At the RPBE//rev-vdW-DF2 level, the reaction MoF3* → MoF2* + F* on Mo/N-terminated β-Mo2N(001) shows an activation energy (Ea) relative to the adsorbed reactant state of 0.54 eV.

According to r2SCAN+rVV10, Hf-substituted anatase TiO₂ (1 Hf on Ti sites per 8 formula units) (film orientation: (001), biaxial strain: 0%, space group: P-42m, axes: ideal anatase cell with a ≤ b) (remark: this method missed its lab check; r2SCAN+rVV10 missed a lab check of how strain shifts anatase's soft mode) has a soft-mode frequency along the a axis of 100 cm⁻¹, a soft-mode wavenumber along b of 100 cm⁻¹, a soft-mode frequency ωs in the c direction of 307 cm⁻¹, a soft-mode fraction of the ionic dielectric constant along a of 0.29, a soft-mode fraction of the ionic dielectric constant along b of 0.29 and a soft-mode fraction of the ionic dielectric constant along c of 0.41.

At the LAK on r2SCAN geometries level, an O atom (bonded to 3 In at 2.07 to 2.11 Å) in a-InGaO (In:Ga = 3:1) (pristine structure from quench run 4) (remark: such values missed their lab check; a learned potential made the glass) shows a ¹⁷O C_Q of 4.97 MHz.

At the optB88-vdW//rev-vdW-DF2 level, the elementary step CH₃C(CH)OH* + * → CH₃C(CH)O* + H* on RuAl(100) with Al termination (remark: not checked against measurements) shows a ΔrE for separately adsorbed species of -1.07 eV.

According to HISS, near-interfacial V_O defect containing 2 added F atoms, a-Al₂O₃ on a-InGaZnO₄ (depth in a-InGaZnO₄ = 0.7 Å, relative to interface 2) (remark: one site in one model; a metastable level in HSE06; the same calculation in HSE06 missed its lab check) has a Fermi level above the amorphous InGaZnO₄ VBM at which charge states +2 and +1 have equal formation energy of 2.05 eV and a Fermi level above the amorphous InGaZnO₄ VBM at which charge states +1 and 0 have equal formation energy of 1.76 eV.

According to r2SCAN+rVV10, the reaction O-H* + SiMe3(OMe) → O-SiMe3* + MeOH (first ligand exchange) on hydroxylated monoclinic HfO2(-111), with 2.3 terminal OH and 2.3 bridging OH per nm² (1.31 nm² cell) (remark: the saddle covers only part of the step) has a ZPE contribution to the surface reaction barrier Ea, referenced to the adsorbed reactant of -0.03 eV and a ZPE(TS) − ZPE(separated reactants) of -0.03 eV.

At the r2SCAN level, B substituting for Si at the metastable form of the coincidence interface of C54 TiSi2(001) with N-terminated wurtzite AlN(000-1) (substituting on the most compressed Si site, one solute atom per 0.79 nm², matched at 4:9 surface cells, rotated by 0.1°, AlN strained by 2.5% and 1.9%, with a the shortest axis and c the longest) (remark: not checked against measurements; an idealized interface, with no sites tried inside the AlN; the clean interface may be only metastable) shows an energy of the segregated solute minus that of the solute on a substitutional site in bulk TiSi₂ of -0.36 eV.

According to one-shot HSE06 on r2SCAN+rVV10 orbitals and geometries, an unsupported 6-cation-layer (100) slab cleaved from ferroelectric o-Hf₀.₅Zr₀.₅O₂ (Pca21) (polar c axis, layer-by-layer Hf/Zr ordering, 1 adsorbed NH₃ per face per 26 Å² surface unit cell) (remark: not checked against measurements; sensitive to the arrangement of H) has a change in ionization potential relative to the bare film (from the bulk VBM, averaged over both surfaces) of -1.19 eV.

At the r2SCAN-D4//ωB97X-D3(BJ) level, the gas-phase dissociative electron attachment e⁻ + NiHF → NiF⁻ + H (remark: not checked against measurements; a ground state's spin is unsure) shows a 0 K thermochemical limit for the reaction of 1.33 eV.

At the HSE06 level, an O vacancy in a stack of monoclinic HfO2(001) between TiN(111) electrodes (0.9 Å from the electrode's outer plane at interface 2, at a site bonded to 1 Hf + 3 Ti, 6.3×10¹³ per cm²) (remark: one site in one model; only its sign was checked against measurements) shows a ΔSBH for electrons (positive = increase in effective work function) of 0.02 eV.

According to PBEsol, cerium-doped o-HfO₂ (Pbcn), dopant content 6.25% of cation sites (cell and ions relaxed to zero stress, single Hf₃₀Ce₂O₆₄ SQS cell) (remark: not checked against measurements) has a total energy difference with respect to the polar Pca2_1 polymorph of 63.3 meV per formula unit.

At the rev-vdW-DF2 level, the reaction MoO2(acac)* → MoO(acac)* + O* on Mo(110) (acac: acetylacetonate) (remark: this method puts whole depositions too far uphill) shows a ΔrE for separately adsorbed species of -0.91 eV.

At the RPBE//rev-vdW-DF2 level, the CH₃C(CH₂)C(CH₃)CH₂O + O → CH₃C(CH₂)C(CH₃)CHO + OH reaction with all species adsorbed on Ru(10-15) shows an energy barrier measured from the isolated adsorbed reactants of 2.13 eV.

According to PBEsol on HSE06 geometries, Al on Si's site next to interstitial H in Si2N2O [Cmc21] (charge +1, spin 1/2, about C1 symmetry, nucleus: Al with 1 O at 1.68 Å and 3 N at 1.78 to 1.93 Å, part of the defect, 1.88 Å from the atom with the most spin) has a net unpaired spin inside the atomic Voronoi polyhedron of -0.002 electrons.

At the r2SCAN level, an O atom (bonded to 2 Ga and 1 Zn; 3.38 Å from the defect) at interstitial H (charge -1; as a hydroxyl; nearest metals Zn at 2.4 Å, Zn at 2.5 Å, Ga at 2.8 Å, Ga at 2.9 Å and Zn at 2.9 Å) in a-InGaZnO (In:Ga:Zn = 1:3:6) (remark: such values missed their lab check; a learned potential made the glass; it may ionize in a larger cell; metals trap two of the electrons, and in HSE06 such forms are almost never as stable as charge +1) shows a ¹⁷O C_Q of 5.60 MHz and an asymmetry ηQ of the quadrupole coupling tensor of 0.32.

At the RPBE + dilute-defect thermodynamics level, Ru₂Si [Pnma, no. 62] (0.2 at% Ru above stoichiometry) (remark: the same calculation in r2SCAN missed its lab check on diffusion in compounds) shows a sum of effective vacancy formation and migration energies for Ru vacancy diffusion along b at 300 °C of 3.11 eV, a sum of effective vacancy formation and migration energies for Si vacancy diffusion along b at 300 °C of 3.33 eV and an effective activation energy for diffusion via Ru interstitials along the b axis at 300 °C (formation + migration) of 3.96 eV.